First-principles data

At the r²SCAN level, Fr3Ru2O8 [R-3m] shows a local magnetic moment on Ru of 0.59 μ_B.
At the r2SCAN shifted to the HSE06 gap level, NiSnOS [No. 2] shows a calculated absorption edge offset above Eg of 0.40 eV, a threshold energy for direct absorption of 10 per micrometer of 2.09 eV, a direct-transition absorption coefficient α(589 nm) of 11 per μm and an ideal PCE at 0.5 μm absorber thickness (direct transitions only) of 17.9 %.